First-principles data

monoclinic Y$_5$TiN$_6$ (yttrium titanium nitride) in #12; r2SCAN; density of states within about 0.4 eV of the Fermi energy: 0.171 states/eV per atom
monoclinic Pt$_2$Pd$_8$Sn intermetallic in #12; optB88-vdW; density of states within about 0.4 eV of the Fermi energy: 1.171 states/eV per atom
Fe3Co in I4/mmm, neutral Co vacancy, 32-atom cell, Fe-rich; PBEsol; defect formation energy: 2.3 eV
tetragonal MgTaPt$_2$ intermetallic in #123, (110) surface, thickness t = 10.1 Å; HISS+SOC (remark: doubtful: it includes the strain energy of another functional's geometry); surface energy per unit area: 2.2 J/m²
tetragonal Y$_3$Pd$_2$Ga intermetallic in #123; SevenNet-l3i5 (machine-learned potential); average volume per atom: 22 Å^3/atom
(100) orthorhombic CaO$_3$V surface, thickness t = 8.0 Å; r2SCAN+D3(BJ); magnetization M: 0.2 μB/atom
orthorhombic Hf$_4$PtGa$_3$ intermetallic in #25, neutral Ga$_{\mathrm{Pt}}$, 32-atom simulation cell; r2SCAN+SOC; density of states within about 0.4 eV of the Fermi energy: 0.553 states/eV per atom
orthorhombic Sr$_2$PtPd$_3$Si$_4$ (strontium platinum palladium silicide) in #21, Ag$_{\mathrm{Pd}}$ (4-fold site), 1/9 substitution; PBEsol; density of states within about 0.4 eV of the Fermi energy: 0.466 states/eV per atom
orthorhombic YScPd$_2$ intermetallic in #71; HSE12s; calculated electronic band gap: 0.0 eV
monoclinic IrRh$_2$Co$_3$Ni$_2$ intermetallic in #12; BEEF-vdW; magnetization M: 1.0 μB/atom
tetragonal HfZr$_3$O$_8$ (hafnium zirconium oxide) in #121, neutral Li$_{\mathrm{i}}$, 24-atom simulation cell; r2SCAN; largest displacement magnitude among host-lattice atoms: 0.293 Å
monoclinic TaNb$_5$Mo$_6$ intermetallic in #12, Hf$_{\mathrm{Nb}}$ (site 3 of 3), 1/10 substitution; HISS; density of states within about 0.4 eV of the Fermi energy: 0.692 states/eV per atom
hexagonal LuCuSi (lutetium copper silicide) in #194, (11$\bar{2}$0) surface, thickness t = 4.1 Å; HSE06; calculated direct band gap: 0.842 eV
tetragonal ZnSe (zinc monoselenide) in #136; vdW-DF-cx; calculated electronic band gap: 1.4 eV; vs experiment: ZnSe (F-43m): band gap = 2.7 eV (bulk)
tetragonal Fe$_2$CoNi$_4$ intermetallic in #139; vdW-DF2; density of states within about 0.4 eV of the Fermi energy: 1.446 states/eV per atom; near-E$_F$ spin polarization: -22.64 %; largest single-site spin moment (m$_{max}$): 2.201 μB
beta-diarsenic tritelluride in #166, two-dimensional structure, layer count 1; MVS; calculated electronic band gap: 1.0 eV; vs experiment: bulk As2Te3 (monoclinic, C2/m): band gap = 1.0 eV (0 K)